Computed values

Within r2SCAN+rVV10, the mercury cadmium platinum telluride Hg7Cd24PtTe32 (Cmm2, orthorhombic) is found to have a volume of 34 Å³ per atom.
the strontium ruthenium boride SrRuB (P4/nmm, tetragonal) was studied in r2SCAN, where its volume equals 24 Å³ per atom.